First-principles data

When TiSnS4 (110) (No. 74) (10.0 Å thick film) is calculated with GGA-PBEsol, the average nearest-neighbour interatomic distance is 2.374 angstrom, the film thickness t from the outermost nuclear positions is 8.294 angstrom and the minimum distance between any two atoms is 2.274 angstrom.
When the (001) surface of K2NiF4-type Ba2RuO4 (I4/mmm) (13.6 Å film) is calculated with GGA-PBE, the average nearest-neighbour interatomic distance is 2.240 angstrom, the film thickness t from the outermost nuclear positions is 10.90 angstrom and the minimum distance between any two atoms is 2.008 angstrom.
We ran LDA on WMo2C3 (11-20) (No. 187) (7.2 Å thick film) and found that its average nearest-neighbour interatomic distance is 2.093 angstrom, its film thickness t from the outermost nuclear positions is 5.572 angstrom and its minimum distance between any two atoms is 2.013 angstrom.
When the (10-10) surface of HfCoGa (P-62m) (6.0 Å film) is calculated with GGA-PBEsol, the average nearest-neighbour interatomic distance is 2.481 angstrom, the film thickness t from the outermost nuclear positions is 4.418 angstrom and the minimum distance between any two atoms is 2.379 angstrom.
When ordered Hf0.2Zr0.8O2 (100) (No. 87) (8.0 Å thick film) is calculated with GGA-PBEsol, the average nearest-neighbour interatomic distance is 2.008 angstrom, the film thickness t from the outermost nuclear positions is 7.396 angstrom and the minimum distance between any two atoms is 1.936 angstrom.
We ran GGA-PBEsol on LaCu2Sn2 (100) (No. 129) (8.9 Å thick film) and found that its average nearest-neighbour interatomic distance is 2.685 angstrom, its film thickness t from the outermost nuclear positions is 7.372 angstrom and its minimum distance between any two atoms is 2.540 angstrom.
We ran PBE+D3(BJ) on a sheet of tetragonal FeTe (P4/nmm) (2 layers) and found that its average nearest-neighbour interatomic distance is 2.553 angstrom, its thickness d from the bottommost to the topmost atom is 10.09 angstrom and its mean spacing of neighbouring layers is 6.377 angstrom.
When Ca2CuO3 (001) (No. 71) (18.1 Å thick film) is calculated with GGA-PBEsol, the average nearest-neighbour interatomic distance is 2.049 angstrom, the film thickness t from the outermost nuclear positions is 15.91 angstrom and the minimum distance between any two atoms is 1.890 angstrom.
When a two-dimensional structure of TaSnS2Se2 (No. 6) (2 layers thick) is calculated with r2SCAN+D3(BJ), the average nearest-neighbour interatomic distance is 2.523 angstrom, the thickness d from the bottommost to the topmost atom is 8.964 angstrom and the mean spacing of neighbouring layers is 5.991 angstrom.
We ran GGA-PBE on Cd2ZnS2Se (010) (No. 44) (6.2 Å thick film) and found that its average nearest-neighbour interatomic distance is 2.463 angstrom, its film thickness t from the outermost nuclear positions is 4.454 angstrom and its minimum distance between any two atoms is 2.335 angstrom.
We ran PBE+D3(BJ) on a two-dimensional structure of CdHgPCl (No. 160) (3 layers thick) and found that its average nearest-neighbour interatomic distance is 2.549 angstrom, its thickness d from the bottommost to the topmost atom is 17.86 angstrom and its mean spacing of neighbouring layers is 7.047 angstrom.
We ran GGA-PBEsol on AgRu (11-20) (No. 187) (8.1 Å thick film) and found that its average nearest-neighbour interatomic distance is 2.532 angstrom, its film thickness t from the outermost nuclear positions is 7.187 angstrom and its minimum distance between any two atoms is 2.354 angstrom.
We ran r²SCAN on the (11-20) surface of wurtzite CdS (P63mc) (4.1 Å film) and found that its average nearest-neighbour interatomic distance is 2.468 angstrom, its film thickness t from the outermost nuclear positions is 2.412 angstrom and its minimum distance between any two atoms is 2.468 angstrom.
We ran GGA-PBE on the (001) surface of IrCoGeSi (P21) (14.3 Å film) and found that its average nearest-neighbour interatomic distance is 2.350 angstrom, its film thickness t from the outermost nuclear positions is 13.69 angstrom and its minimum distance between any two atoms is 2.245 angstrom.
When RuNiAl2 (110) (No. 123) (8.4 Å thick film) is calculated with GGA-PBEsol, the average nearest-neighbour interatomic distance is 2.480 angstrom, the film thickness t from the outermost nuclear positions is 6.311 angstrom and the minimum distance between any two atoms is 2.415 angstrom.
We ran GGA-PBE on a (100)-oriented slab of Cu2Sb (~8 Å thick, outermost Cu replaced by Mn) and found that its average nearest-neighbour interatomic distance is 2.631 angstrom, its thickness d from the bottommost to the topmost atom is 6.641 angstrom and its distance from a substituted site to the nearest host atom in the film is 2.602 angstrom.